quadruple perovskite CdCu3Fe4O12, neutral antisite Cu on the Fe sublattice, cell size N_atoms = 40 | GAM | DOS near EF (about ±0.4 eV) 0.356 states/eV per atom | spin polarization near EF -10.33 % | cell spin magnetic moment 22 μB | max. atomic spin moment ms 3.626 μB
A15 AuTi3, Mo replacing Au, doped with 25% molybdenum | optB88-vdW | DOS near EF (about ±0.4 eV) 1.304 states/eV per atom
Rh, (001) face, 5.7 Å thick film | LDA (remark: doubtful: it includes the strain energy of another functional's geometry) | surface energy γ 2.99 J/m²
Mg3N2 (Ia-3, No. 206), Ge replacing Mg, substituted fraction x = 1/24 | PBEsol | substitution energy E_sub 2.92 eV
Al6Co2Rh3Ru (P4/mmm, No. 123), neutral Ru vacancy defect, cell size N_atoms = 48 | r2SCAN+rVV10 | DOS near EF (about ±0.4 eV) 0.250 states/eV per atom | spin polarization near EF 20.11 % | cell spin magnetic moment 2.684 μB | max. atomic spin moment ms 0.618 μB
Sn2RhLa (Cmcm, No. 63), (001) face, 4.6 Å thick film | PET-OMat-S (machine-learned potential) | surface energy γ 0.79 J/m²
Zn2Ca3As4 (C2/m, No. 12) | r2SCAN+SOC | DOS near EF (about ±0.2 eV) 0.102 states/eV per atom
Li2RaGeTe3Se (Cm) | HSE06 | Se–neighbour distance averaged over the 3 closest atoms 2.562 Å | Te–neighbour distance averaged over the 3 closest atoms 2.779 Å
Sn2Ag2Ca (Fmmm, No. 69) | PBEsol | volume 23.8 Å³ per atom
YSeF (P4/nmm, No. 129), Cl replacing F, substituted fraction x = 1/16 | r2SCAN+D3(BJ)-ATM | substitution energy E_sub 3.26 eV
NiLa2S (Cmcm, No. 63), neutral La vacancy defect (7-fold site), cell size N_atoms = 32 | HSE06 | DOS near EF (about ±0.4 eV) 0.537 states/eV per atom
AlZn2Ba (R-3m, No. 166), (11-20) face, 4.4 Å thick film | GAM | work function 3.20 eV
Cu4MgP2 (P4_2/mnm, No. 136), (001) face, 5.6 Å thick film | HSE06 (remark: doubtful: it includes the strain energy of another functional's geometry) | surface energy γ 0.94 J/m²
SnAg2BeSe4 (I-4, No. 82) | N12-SX | calculated minimum vertical band gap 1.366 eV
Cd2Zn4STe2Se3 (Cm) | HSE06 | volume 26.3 Å³ per atom
ZnNi9Si2 (P4/mmm, No. 123), neutral Zn vacancy defect, relative to the pure elements, supercell of 48 atoms | PBEsol | formation energy E_f 2.59 eV
HfRh2Al5 (I4/mmm), (100) surface, 6.1 Å film | r2SCAN | work function 4.54 eV
Tl3Cs2Br5 (C2/m, No. 12), S replacing Br (next to 2 Tl), substituted fraction x = 1/15 | HSE06 | calculated largest Eg near the Fermi energy 1.935 eV | calculated gap between the highest occupied and lowest unoccupied levels 1.202 eV | cell spin magnetic moment 1 μB | max. atomic spin moment ms 0.457 μB
Cu4Ti3Si2 (P-62m, No. 189), (10-10) face, 10.5 Å thick film | r2SCAN | average nearest-neighbor distance 2.400 Å | slab thickness between the outermost nuclei 9.166 Å | shortest interatomic distance d_min 2.320 Å
Mn2NiO8 (P-3) | r2SCAN+rVV10 | length of lattice vector a 4.893 Å | lattice constant c 6.769 Å | ρ 3.509 g/cc | average nearest-neighbor distance 1.628 Å | average interlayer spacing 6.769 Å
AlNb4C3 (P6_3/mmc, No. 194), Mo replacing Nb (3-fold site), doped with 4.17% molybdenum | PBEsol | DOS near EF (about ±0.4 eV) 0.321 states/eV per atom
MnLiCsTe2 (I-4m2, No. 119) | MS0 (remark: not the ground state) | max. atomic spin moment ms 4.432 μB
V5Mo4 (I4/mmm) | PBEsol | lowest ω_opt(Γ) (< 0 if imaginary) 136.5 cm⁻¹
Pt3CoTi4Si4 (Pm, No. 6) | HISS | DOS near EF (about ±0.4 eV) 0.339 states/eV per atom
Ge6C (R3m, No. 160), neutral C interstitial, supercell size: 42 atoms, chemical potential limit: C-rich | r2SCAN+rVV10 (remark: doubtful: it includes the strain energy of another functional's geometry) | formation energy E_f 0.96 eV
ZnMg3Cu4Au (Fmm2, No. 42) | r2SCAN | formation energy per atom -0.12 eV/atom
Al3PtTi2 (P6_3/mmc, No. 194), (10-10) face, 13.4 Å thick film | PBEsol | average nearest-neighbor distance 2.615 Å | slab thickness between the outermost nuclei 12.21 Å | shortest interatomic distance d_min 2.417 Å
ZnSr2O3 (C2/c, No. 15) | r2SCAN | volume 15.1 Å³ per atom
ordered Mg0.75Zn0.25O (Imm2, No. 44), neutral Zn vacancy defect, relative to the pure elements, supercell of 32 atoms | PBEsol | formation energy E_f 5.35 eV
NbAlSrO5 (C2/c, No. 15) | SevenNet-0 (machine-learned potential) | formation energy per atom -2.93 eV/atom
TiLaPO (P4/nmm, No. 129) | LDA | DOS near EF (about ±0.4 eV) 0.496 states/eV per atom
ordered Sn0.25Ge0.75 (P-1, No. 2), P replacing Sn (next to 2 Ge and 2 Sn), substituted fraction x = 1/8 | PBEsol (remark: doubtful) | substitution energy E_sub 0.08 eV